[PBEsol] YScN2(110) surface (I41/amd), 13.3 Å thick film: VBM depth below vacuum = 3.10 eV
[PBEsol+DMFT] ZrTi2WN2 (Amm2): largest long-lived d-shell local moment in the paramagnetic state = 0.079 μB, maximum short-time (τ = 0) d-shell moment = 1.526 μB, QP mass enhancement = 1.074
[HSE12s] BaPdCl4 (Pbcn), Ag replacing Pd, substitution level 1/4: calculated largest gap near EF = 2.135 eV, calculated electronic gap between occupied and empty levels = 1.878 eV, cell spin magnetic moment = 1 μB, highest spin magnetic moment among all atomic sites = 0.421 μB
[r2SCAN] K2NaTiOF5 (I4mm), neutral missing K atom, 30-atom simulation cell, with respect to the elemental phases: formation energy E_f = 5.82 eV